Relaxed structures from a DFT study of N on C's site next to a vacancy of C in SiC (P63mc)

They can include metastable forms and reference structures, such as a clean host or a free molecule. Learned potentials proposed many of the starting structures, and made any amorphous part.

A periodic cell (C78NSi80, charge +2, net moment 1 μB), relaxed in HSE06:
159
Lattice="-6.1558 10.6622 0 7.6948 -2.6655 -10.0772 -12.3116 -5.3311 0" pbc="T T T"
C -6.162 -5.343 -8.189
C -3.072 -5.33 -8.19
C -7.697 -2.66 -8.19
C -4.622 -2.669 -8.19
C -1.544 -2.663 -8.189
C 1.533 -2.676 -8.186
C 4.593 -2.704 -8.188
C -9.244 0.005 -8.191
C -6.149 0.015 -8.191
C -3.084 0.002 -8.191
C -0.009 0.003 -8.194
C 3.074 -0.001 -8.189
C -10.777 2.665 -8.19
C -7.689 2.673 -8.192
C -4.572 2.72 -8.214
C -1.575 2.682 -8.224
C 1.529 2.67 -8.195
C -6.135 5.349 -8.192
C -0.028 5.344 -8.205
Si -4.617 -6.221 -7.559
Si -6.163 -3.557 -7.56
Si -3.083 -3.553 -7.559
Si -7.698 -0.882 -7.558
Si -4.622 -0.894 -7.557
Si -1.545 -0.888 -7.557
Si 1.537 -0.876 -7.551
Si 4.606 -0.891 -7.553
Si -9.236 1.779 -7.558
Si -6.156 1.791 -7.559
Si -3.082 1.768 -7.555
Si 0.003 1.78 -7.562
Si 3.077 1.781 -7.558
Si -7.697 4.441 -7.552
Si -1.515 4.429 -7.571
Si 1.536 4.439 -7.555
Si -0.002 7.115 -7.552
Si -0.013 -3.54 -7.548
Si -4.652 4.463 -7.505
Si -3.109 7.161 -7.468
C -7.699 -6.22 -5.66
C -9.239 -3.55 -5.664
C -6.16 -3.556 -5.664
C -3.08 -3.555 -5.663
C -10.781 -0.885 -5.668
C -7.697 -0.886 -5.665
C -4.619 -0.893 -5.661
C -1.543 -0.886 -5.665
C 1.532 -0.882 -5.662
C -12.316 1.781 -5.664
C -9.232 1.779 -5.665
C -6.149 1.782 -5.669
C -3.083 1.777 -5.67
C -0.012 1.787 -5.674
C -10.774 4.442 -5.664
C -7.693 4.444 -5.661
C -1.562 4.454 -5.692
C -6.158 7.113 -5.66
C -4.619 4.448 -5.648
C -3.085 7.126 -5.617
Si -6.157 -5.331 -5.05
Si -7.698 -2.663 -5.043
Si -4.621 -2.672 -5.049
Si -1.544 -2.662 -5.043
Si -9.236 0.002 -5.041
Si -6.157 -0.003 -5.042
Si -3.082 -0.004 -5.043
Si -0.008 0.006 -5.041
Si 3.074 0.005 -5.038
Si -13.841 2.677 -5.021
Si -10.77 2.665 -5.042
Si -7.694 2.664 -5.041
Si -4.616 2.657 -5.03
Si -1.55 2.663 -5.043
Si 1.534 2.669 -5.041
Si -9.236 5.33 -5.049
Si -6.168 5.342 -5.03
Si -3.083 5.341 -5.019
Si -0.002 5.34 -5.045
Si -4.635 8.013 -5.018
C -10.775 -2.665 -3.153
C -12.32 -0.003 -3.158
C -9.235 -0.003 -3.152
C -3.082 -0.002 -3.154
C -0.003 0.004 -3.152
C -10.774 2.66 -3.153
C -7.692 2.658 -3.151
C -1.544 2.668 -3.157
C -7.693 7.996 -3.155
C -9.234 -5.33 -3.15
C -7.693 -2.666 -3.149
C -4.614 -2.683 -3.14
C -6.154 -0.008 -3.147
C -13.849 2.667 -3.14
C -4.617 2.664 -3.148
C -12.312 5.327 -3.145
C -9.232 5.324 -3.146
C -6.156 5.33 -3.147
C -3.079 5.331 -3.144
C -4.621 8 -3.14
Si -10.771 6.198 -2.581
Si -10.775 -4.441 -2.522
Si -7.7 -4.44 -2.53
Si -12.314 -1.78 -2.522
Si -9.236 -1.778 -2.522
Si -6.153 -1.785 -2.526
Si -3.072 -1.778 -2.542
Si -13.85 0.888 -2.515
Si -10.775 0.881 -2.525
Si -7.695 0.879 -2.521
Si -4.618 0.885 -2.521
Si -1.542 0.887 -2.522
Si -12.308 3.546 -2.523
Si -9.233 3.538 -2.531
Si -15.39 3.557 -2.516
Si -6.156 3.55 -2.52
Si -3.079 3.553 -2.515
Si -7.691 6.222 -2.531
Si -4.619 6.222 -2.515
Si -6.157 8.891 -2.519
N -10.766 6.168 -0.693
C -10.768 -4.444 -0.626
C -12.313 -1.783 -0.626
C -9.226 -1.782 -0.624
C -6.124 -1.818 -0.606
C -13.849 0.893 -0.623
C -10.774 0.883 -0.628
C -7.688 0.873 -0.622
C -4.617 0.881 -0.624
C -1.547 0.877 -0.623
C -15.387 3.556 -0.623
C -12.297 3.566 -0.625
C -9.242 3.552 -0.633
C -6.158 3.551 -0.626
C -3.079 3.553 -0.623
C -13.829 6.222 -0.631
C -7.715 6.22 -0.634
C -4.624 6.22 -0.624
C -9.229 8.864 -0.643
C -6.156 8.885 -0.626
Si -10.726 7.929 -0.054
Si -10.772 -2.668 -0.003
Si -7.692 -2.669 -0.004
Si -12.315 -0.006 -0.001
Si -9.235 -0.005 -0.002
Si -6.141 -0.013 0
Si -3.089 -0.011 -0.006
Si 0 0 -0.002
Si -13.852 2.668 -0.001
Si -10.773 2.652 0
Si -7.688 2.656 -0.004
Si -4.616 2.664 -0.002
Si -1.543 2.66 -0.002
Si -15.388 5.329 -0.003
Si -12.325 5.321 -0.016
Si -9.215 5.307 -0.025
Si -6.157 5.326 -0.005
Si -3.08 5.332 0
Si -7.686 7.998 -0.015
Si -4.617 7.997 -0.003

A periodic cell (C78NSi80, charge +1), relaxed in HSE06:
159
Lattice="-6.1558 10.6622 0 7.6948 -2.6655 -10.0772 -12.3116 -5.3311 0" pbc="T T T"
Si 4.61 -2.679 -10.073
Si 3.077 0.001 -10.072
Si 6.156 -0.003 -10.076
Si -1.581 2.652 -10.071
Si 1.525 2.669 -10.075
Si -3.11 5.3 -10.072
Si -0.008 5.324 -10.073
C -6.147 -5.33 -8.191
C -3.062 -5.327 -8.192
C -4.607 -2.655 -8.19
C -1.535 -2.663 -8.19
C 1.545 -2.667 -8.188
C 4.625 -2.678 -8.186
C -7.677 -2.629 -8.19
C -9.209 0.016 -8.202
C -3.097 0.039 -8.197
C -0.001 0.008 -8.187
C 3.084 0.011 -8.187
C -6.087 0.053 -8.231
C -10.732 2.666 -8.191
C -7.615 2.7 -8.232
C -1.576 2.673 -8.171
C 1.533 2.677 -8.188
C -6.13 5.296 -8.198
C -3.089 5.292 -8.173
C 0.007 5.331 -8.185
Si -5.858 1.95 -8.107
Si -4.602 -6.217 -7.566
Si -3.075 -3.552 -7.558
Si 0.013 -3.551 -7.555
Si -6.148 -3.545 -7.566
Si -4.61 -0.878 -7.561
Si -1.531 -0.879 -7.554
Si 1.544 -0.882 -7.56
Si 4.622 -0.888 -7.564
Si -7.655 -0.828 -7.572
Si -9.161 1.784 -7.573
Si 3.087 1.798 -7.563
Si -7.681 4.445 -7.562
Si 1.557 4.456 -7.56
Si -3.078 7.105 -7.551
Si 0.026 7.108 -7.561
Si 0 1.779 -7.546
Si -1.527 4.448 -7.539
Si -3.041 1.763 -7.446
Si -4.611 4.48 -7.449
C -7.693 -6.221 -5.677
C -3.076 -3.553 -5.662
C -9.225 -3.537 -5.674
C -6.151 -3.547 -5.675
C -10.758 -0.879 -5.667
C -4.622 -0.862 -5.661
C -1.542 -0.886 -5.662
C 1.536 -0.887 -5.672
C -7.664 -0.841 -5.68
C -12.29 1.778 -5.671
C -9.177 1.781 -5.68
C -0.004 1.783 -5.657
C -10.762 4.444 -5.675
C -7.674 4.426 -5.662
C -6.155 7.105 -5.663
C -3.079 7.098 -5.665
C -3.089 1.775 -5.6
C -4.626 4.432 -5.603
C -1.534 4.444 -5.649
N -6.131 1.791 -5.486
Si -6.151 -5.329 -5.061
Si -7.681 -2.638 -5.064
Si 3.079 0.006 -5.062
Si -10.74 2.665 -5.062
Si -1.532 7.994 -5.059
Si -10.765 -2.656 -5.042
Si -4.621 -2.663 -5.035
Si -1.541 -2.667 -5.035
Si -12.296 0.006 -5.038
Si -9.218 0.01 -5.045
Si -6.144 0.04 -5.025
Si -3.076 -0.017 -5.009
Si 0.001 0.001 -5.037
Si -7.654 2.657 -5.025
Si -4.641 2.651 -4.985
Si -1.528 2.676 -5.005
Si -9.233 5.327 -5.035
Si -6.169 5.342 -5.011
Si -3.065 5.333 -5.011
Si -4.615 7.999 -5.04
C -9.247 -5.332 -3.183
C -10.771 -2.661 -3.156
C -7.693 -2.645 -3.185
C -12.306 0 -3.152
C -9.227 0.004 -3.155
C -0.006 -0.002 -3.153
C -13.858 2.655 -3.181
C -10.753 2.657 -3.184
C -12.323 5.324 -3.18
C -4.621 7.996 -3.155
C -4.623 -2.676 -3.141
C -6.151 0.004 -3.143
C -3.081 -0.009 -3.13
C -7.688 2.668 -3.143
C -4.615 2.666 -3.119
C -1.537 2.666 -3.129
C -9.245 5.331 -3.141
C -6.165 5.334 -3.132
C -3.079 5.329 -3.137
C -7.7 7.994 -3.145
Si -7.714 -4.427 -2.59
Si -12.307 3.53 -2.588
Si -10.779 -4.44 -2.536
Si -12.305 -1.774 -2.513
Si -9.23 -1.774 -2.529
Si -6.158 -1.777 -2.524
Si -3.086 -1.79 -2.505
Si -13.848 0.885 -2.528
Si -10.767 0.89 -2.527
Si -7.693 0.89 -2.513
Si -4.616 0.885 -2.498
Si -1.539 0.883 -2.508
Si -15.388 3.556 -2.544
Si -9.234 3.553 -2.524
Si -6.158 3.557 -2.499
Si -3.075 3.556 -2.499
Si -10.803 6.202 -2.51
Si -7.71 6.219 -2.506
Si -4.62 6.223 -2.513
Si -6.159 8.884 -2.519
C -12.312 3.487 -0.731
C -13.909 6.254 -0.732
C -10.794 -4.438 -0.643
C -12.31 -1.777 -0.621
C -9.232 -1.774 -0.628
C -6.161 -1.779 -0.626
C -13.856 0.87 -0.638
C -10.77 0.888 -0.626
C -7.694 0.89 -0.62
C -4.619 0.885 -0.611
C -1.546 0.879 -0.616
C -15.385 3.558 -0.647
C -9.239 3.55 -0.626
C -6.16 3.556 -0.612
C -3.08 3.553 -0.612
C -10.855 6.171 -0.575
C -7.727 6.212 -0.61
C -4.626 6.221 -0.622
C -9.255 8.86 -0.609
C -6.163 8.88 -0.625
Si -13.841 2.645 -0.055
Si -12.486 5.231 -0.101
Si -15.404 5.351 -0.057
Si -10.771 -2.665 -0.007
Si -7.695 -2.673 -0.03
Si -12.31 0 -0.005
Si -9.233 0.001 -0.006
Si -6.158 -0.003 -0.001
Si -0.002 -0.004 -0.004
Si -10.78 2.669 -0.029
Si -7.698 2.667 0
Si -3.082 5.333 -0.001
Si -4.613 8.002 -0.013

A periodic cell (C78NSi80, net moment 1 μB), relaxed in HSE06:
159
Lattice="-6.1558 10.6622 0 7.6948 -2.6655 -10.0772 -12.3116 -5.3311 0" pbc="T T T"
Si -4.624 -2.675 -10.076
Si 4.574 -2.703 -10.051
Si -6.161 0.001 -10.076
Si -3.083 -0.012 -10.074
Si 6.14 -0.018 -10.072
Si -0.045 5.318 -10.05
Si 3.06 5.331 -10.074
Si 1.526 7.987 -10.068
Si -3.263 5.229 -10.004
C -6.158 -5.341 -8.184
C -3.057 -5.334 -8.188
C -7.695 -2.659 -8.188
C -4.618 -2.67 -8.188
C -1.54 -2.664 -8.191
C 4.593 -2.69 -8.168
C 1.531 -2.644 -8.19
C -9.242 0.005 -8.188
C -6.146 0.018 -8.19
C -3.076 -0.007 -8.189
C -0.003 0.006 -8.191
C 3.077 0.004 -8.187
C -10.776 2.661 -8.181
C -7.676 2.676 -8.198
C -4.556 2.696 -8.227
C -1.55 2.668 -8.21
C 1.534 2.67 -8.19
C -0.038 5.325 -8.169
C -6.098 5.358 -8.218
Si -4.342 4.595 -7.792
Si -4.607 -6.223 -7.559
Si -6.159 -3.558 -7.562
Si -3.073 -3.555 -7.561
Si 0.009 -3.545 -7.568
Si -7.693 -0.876 -7.562
Si -4.615 -0.891 -7.559
Si -1.537 -0.891 -7.558
Si 1.538 -0.882 -7.557
Si 4.607 -0.901 -7.551
Si -9.224 1.785 -7.56
Si -6.12 1.816 -7.574
Si -3.071 1.772 -7.565
Si -0.003 1.782 -7.565
Si 3.076 1.781 -7.56
Si -7.639 4.454 -7.57
Si -1.588 4.438 -7.481
Si 1.523 4.445 -7.55
Si -3.116 7.075 -7.485
Si -0.014 7.103 -7.546
C -7.692 -6.215 -5.656
C -9.236 -3.551 -5.668
C -6.156 -3.554 -5.666
C -3.076 -3.554 -5.664
C -10.766 -0.886 -5.659
C -7.688 -0.88 -5.67
C -4.614 -0.892 -5.662
C -1.54 -0.89 -5.66
C 1.537 -0.882 -5.66
C -12.312 1.776 -5.651
C -9.223 1.783 -5.667
C -6.136 1.797 -5.683
C -3.067 1.772 -5.668
C -0.004 1.778 -5.668
C -10.764 4.443 -5.664
C -7.671 4.45 -5.675
C -4.557 4.475 -5.745
C -6.153 7.12 -5.667
C -1.513 4.431 -5.602
C -3.075 7.136 -5.603
Si -7.698 -2.661 -5.052
Si -6.148 0.017 -5.057
Si -7.679 2.674 -5.054
Si -4.593 2.704 -5.083
Si -9.217 5.329 -5.056
Si -6.11 5.333 -5.085
Si -6.152 -5.331 -5.05
Si -4.617 -2.67 -5.045
Si -1.539 -2.664 -5.035
Si -12.299 -0.002 -5.019
Si -9.227 0.005 -5.044
Si -3.077 -0.005 -5.033
Si -0.003 0.001 -5.037
Si 3.076 0.003 -5.04
Si -13.848 2.675 -5.022
Si -10.768 2.664 -5.044
Si -1.535 2.657 -5.02
Si 1.535 2.667 -5.042
Si -3.067 5.339 -5.028
Si -4.621 8.009 -5.022
C -10.781 -2.669 -3.153
C -7.706 -2.666 -3.168
C -9.234 0.001 -3.155
C -6.156 0.01 -3.172
C -10.771 2.661 -3.153
C -7.691 2.667 -3.16
C -4.613 2.674 -3.172
C -12.313 5.325 -3.15
C -9.23 5.326 -3.154
C -6.147 5.331 -3.171
C -9.237 -5.331 -3.149
C -4.633 -2.686 -3.142
C -12.309 -0.002 -3.133
C -3.089 -0.019 -3.134
C -0.009 -0.004 -3.143
C -1.546 2.65 -3.133
C -13.85 2.667 -3.136
C -3.077 5.332 -3.135
C -7.713 7.997 -3.135
C -4.63 8.002 -3.134
Si -10.774 6.196 -2.567
Si -10.78 -4.445 -2.518
Si -7.7 -4.438 -2.532
Si -12.319 -1.785 -2.513
Si -9.243 -1.777 -2.528
Si -6.175 -1.766 -2.549
Si -3.112 -1.799 -2.484
Si -13.852 0.887 -2.511
Si -10.772 0.884 -2.516
Si -7.695 0.889 -2.527
Si -4.621 0.895 -2.528
Si -1.552 0.874 -2.503
Si -12.311 3.543 -2.523
Si -9.232 3.544 -2.531
Si -15.396 3.554 -2.515
Si -6.15 3.557 -2.533
Si -3.082 3.553 -2.516
Si -7.687 6.217 -2.534
Si -4.618 6.22 -2.518
Si -6.172 8.883 -2.505
C -6.199 -1.766 -0.685
N -10.781 6.137 -0.715
C -10.777 -4.45 -0.622
C -12.325 -1.791 -0.618
C -9.254 -1.779 -0.636
C -13.855 0.889 -0.618
C -10.778 0.883 -0.623
C -7.703 0.89 -0.63
C -4.628 0.885 -0.628
C -1.566 0.856 -0.608
C -3.086 3.55 -0.62
C -15.398 3.554 -0.621
C -12.307 3.554 -0.633
C -9.248 3.556 -0.632
C -6.161 3.554 -0.631
C -13.829 6.226 -0.637
C -7.723 6.214 -0.633
C -4.631 6.22 -0.622
C -9.332 8.81 -0.551
C -6.191 8.875 -0.609
Si -10.78 -2.67 0.001
Si -7.708 -2.648 -0.014
Si -9.239 -0.004 -0.002
Si -6.162 -0.003 -0.003
Si -7.696 2.664 -0.001
Si -4.623 2.662 0.001
Si -15.384 5.332 -0.004
Si -12.317 5.312 -0.011
Si -9.231 5.314 -0.01
Si -6.166 5.327 -0.001
Si -3.086 5.33 0.001

A periodic cell (C78NSi80, net moment 1 μB), relaxed in HSE06:
159
Lattice="-6.1558 10.6622 0 7.6948 -2.6655 -10.0772 -12.3116 -5.3311 0" pbc="T T T"
Si -7.693 -2.657 -10.076
Si 1.538 -2.668 -10.074
Si 4.611 -2.681 -10.07
Si -0.003 0.001 -10.074
Si 3.079 0.003 -10.071
Si 6.156 -0.004 -10.075
Si -1.583 2.65 -10.064
Si 1.527 2.67 -10.072
Si -3.113 5.298 -10.064
Si -0.01 5.322 -10.07
C -6.153 -5.335 -8.19
C -3.072 -5.328 -8.192
C -4.612 -2.664 -8.191
C -1.536 -2.664 -8.19
C 1.544 -2.661 -8.186
C 4.62 -2.685 -8.184
C -7.674 -2.621 -8.188
C -9.204 0.02 -8.2
C -3.061 -0.03 -8.198
C 0.003 0.003 -8.186
C 3.087 0.015 -8.186
C -6.062 0.088 -8.224
C -10.727 2.662 -8.189
C -7.575 2.704 -8.226
C -1.606 2.651 -8.17
C 1.527 2.676 -8.186
C -3.124 5.274 -8.171
C -0.006 5.321 -8.182
C -6.171 5.361 -8.199
Si -5.679 2.056 -8.046
Si -4.605 -6.22 -7.567
Si -3.075 -3.553 -7.56
Si -6.15 -3.547 -7.567
Si 0.001 -3.54 -7.557
Si -4.605 -0.881 -7.569
Si -1.528 -0.895 -7.557
Si 1.547 -0.88 -7.56
Si 4.619 -0.894 -7.564
Si -7.63 -0.805 -7.577
Si -9.132 1.793 -7.578
Si -0.021 1.777 -7.551
Si 3.087 1.804 -7.563
Si -7.681 4.45 -7.57
Si 1.555 4.457 -7.561
Si -3.09 7.084 -7.554
Si 0.025 7.101 -7.562
Si -3.127 1.704 -7.484
Si -4.706 4.43 -7.485
Si -1.559 4.428 -7.545
C -7.693 -6.222 -5.676
C -3.076 -3.553 -5.662
C -9.224 -3.535 -5.673
C -6.151 -3.548 -5.675
C -10.759 -0.879 -5.668
C -4.62 -0.864 -5.662
C -1.539 -0.89 -5.66
C 1.539 -0.885 -5.67
C -7.66 -0.839 -5.68
C -12.291 1.776 -5.672
C -9.173 1.783 -5.681
C -0.006 1.781 -5.658
C -10.763 4.443 -5.675
C -7.674 4.428 -5.663
C -1.542 4.438 -5.652
C -6.155 7.11 -5.66
C -3.081 7.097 -5.666
C -3.092 1.765 -5.606
C -4.634 4.435 -5.607
N -6.132 1.79 -5.457
Si -6.151 -5.33 -5.06
Si -7.679 -2.635 -5.065
Si -9.215 0.011 -5.05
Si 3.081 0.007 -5.059
Si -10.738 2.663 -5.064
Si -1.534 7.991 -5.059
Si -10.768 -2.657 -5.045
Si -4.62 -2.66 -5.038
Si -1.54 -2.666 -5.032
Si -12.304 0.001 -5.043
Si -6.139 0.044 -5.023
Si -3.073 -0.014 -5.012
Si 0 0 -5.038
Si -7.648 2.658 -5.024
Si -4.636 2.654 -4.992
Si -1.541 2.665 -5.016
Si -9.229 5.325 -5.038
Si -6.164 5.342 -5.014
Si -3.079 5.327 -5.02
Si -4.615 7.999 -5.04
C -9.242 -5.33 -3.181
C -10.771 -2.662 -3.158
C -7.692 -2.644 -3.185
C -12.308 -0.001 -3.155
C -9.226 0.005 -3.16
C -0.003 -0.002 -3.151
C -13.855 2.657 -3.18
C -10.753 2.657 -3.185
C -12.32 5.326 -3.18
C -4.618 7.997 -3.152
C -4.622 -2.674 -3.144
C -6.149 0.003 -3.139
C -3.079 -0.011 -3.128
C -7.689 2.67 -3.14
C -4.611 2.668 -3.117
C -1.537 2.664 -3.133
C -9.243 5.33 -3.145
C -6.165 5.336 -3.13
C -3.078 5.33 -3.138
C -7.7 7.993 -3.141
Si -7.709 -4.425 -2.58
Si -12.304 3.533 -2.58
Si -10.774 -4.442 -2.531
Si -12.308 -1.776 -2.516
Si -9.231 -1.773 -2.532
Si -6.157 -1.777 -2.521
Si -3.086 -1.79 -2.502
Si -13.848 0.888 -2.525
Si -10.767 0.888 -2.531
Si -7.691 0.891 -2.513
Si -4.614 0.887 -2.497
Si -1.539 0.883 -2.508
Si -15.384 3.558 -2.538
Si -9.234 3.552 -2.521
Si -6.155 3.558 -2.499
Si -3.073 3.557 -2.5
Si -10.797 6.205 -2.514
Si -7.709 6.218 -2.503
Si -4.619 6.223 -2.512
Si -6.158 8.883 -2.516
C -12.303 3.498 -0.725
C -13.895 6.255 -0.725
C -10.783 -4.441 -0.638
C -12.312 -1.779 -0.624
C -9.237 -1.772 -0.635
C -6.162 -1.778 -0.625
C -13.852 0.881 -0.635
C -10.77 0.882 -0.634
C -7.694 0.889 -0.62
C -4.617 0.887 -0.609
C -1.543 0.878 -0.614
C -9.238 3.547 -0.625
C -15.379 3.561 -0.643
C -6.158 3.557 -0.611
C -3.077 3.557 -0.61
C -10.836 6.181 -0.594
C -7.725 6.209 -0.608
C -4.623 6.223 -0.62
C -9.256 8.861 -0.606
C -6.162 8.879 -0.622
Si -12.447 5.253 -0.083
Si -10.771 -2.666 -0.006
Si -7.702 -2.666 -0.021
Si -12.311 0 -0.005
Si -9.234 -0.001 -0.004
Si -16.918 2.674 -0.009
Si -13.83 2.663 -0.033
Si -10.777 2.659 -0.021
Si -18.462 5.327 -0.001
Si -15.383 5.352 -0.035
